Computed values

Within SOGGA, LaYCuZn in F-43m, no. 216 is found to have an electronic density of states near the Fermi level (within about 0.2 eV) of 0.995 states/eV per atom, a mean Fermi velocity ⟨vF⟩ of 3.169 10⁵ m/s, a Hill shear modulus of 27.86 GPa, a VRH Young's modulus of 72.69 GPa, an elastic constant C11 of 88.73 GPa and an elastic constant C12 of 48.62 GPa.
Within r²SCAN, body-centered cubic tantalum metal (under +4.5% shear between [110] and [001]) is found to have an average nearest-neighbor distance of 2.802 Å, a minimum first-shell coordination distance d_min of Ta of 2.802 Å and a d_max from Ta to its first coordination shell of 2.923 Å.
Mo2RhCu in P4/mmm, no. 123 was studied in GGA-PBEsol (remark: without LO-TO splitting), where its highest Γ-point phonon frequency equals 237 cm-1.
Within r²SCAN, Ga2AlSb3 in I-4m2, no. 119 (+3.6% axial strain in the [100] direction) is found to have a lowest optical phonon frequency at Γ (imaginary shown as negative) of 60.22 cm-1, a mean κ_lat (T = 300 K) of 32.98 W/mK, a κph(300 K) perpendicular to the c axis of 35.37 W/mK and a κl,avg (300 K, no isotope scattering) of 33.63 W/mK.